Computed values

[GFN1-xTB (tight binding)] SiGe in Cm (remark: doubtful: the gap is so narrow that the bands may be inverted): conduction-band effective mass = 0.28 mₑ
[DFT-PBE] open-framework silicon (Si24), at p = 2 GPa: conduction-band effective mass = 0.28 mₑ [experiment: Si (phase not stated) at ambient pressure: electron mass = 0.19 m_e (smallest effective mass)]
[PW91] InScSi2O7 in C2, no. 5: conduction-band effective mass = 0.54 mₑ
[DFT-r2SCAN] BaSr2Ti3O9 in P-3m1, no. 164: conduction-band effective mass = 0.62 mₑ
[DFT-PBE] SnSi2O6 in C2, no. 5: conduction-band effective mass = 0.59 mₑ
[DFT (LDA)] Cd6S2SeTe3 in Cm, no. 8, (001) in-plane biaxial strain of -2%: conduction-band effective mass = 0.06 mₑ
[DFT-PBE] Li7TaO6 in R3, no. 146, uniaxial strain ε = -1.5% along [1-100] (remark: doubtful): conduction-band effective mass = 2.46 mₑ
[DFT-PBEsol] Cd3Mg4S4Se3 in R3m, no. 160, (11-20) in-plane biaxial strain of -2.4% (remark: doubtful: the differences between the cells may be largely numerical noise or rounding): conduction-band effective mass = 0.17 mₑ
[DFT-PBE] LuGaO3 in C2/m, no. 12: conduction-band effective mass = 0.34 mₑ
[DFT-PBE] Mg2Cd3HgTe6 in Cm, no. 8, (100) in-plane biaxial strain of +3%: conduction-band effective mass = 0.07 mₑ
[DFT-PBEsol] CaPbTi2O6 in P4/mmm, no. 123, at the lattice parameters of CaPbHf2O6 (remark: doubtful): conduction-band effective mass = 0.69 mₑ
[WC] ordered Ga0.75Al0.25P0.875As0.125 in P3m1, no. 156, (0001)-plane biaxial strain: +2.25%, cell clamped out of plane: conduction-band effective mass = 0.17 mₑ
[SCAN] orthorhombic sodium hydroxide, (001) in-plane biaxial strain of +4.5%: conduction-band effective mass = 0.52 mₑ
[revPBE] ordered Ge0.25Si0.75 in P3m1, no. 156, at p = 1 GPa: conduction-band effective mass = 0.29 mₑ
[DFT-PBE] LaCuOS in P4/nmm, +1% biaxial strain in the (110) plane (remark: doubtful): conduction-band effective mass = 0.68 mₑ
[PBE+D3(BJ)] ScSbSTe2 in R3m, no. 160: conduction-band effective mass = 0.97 mₑ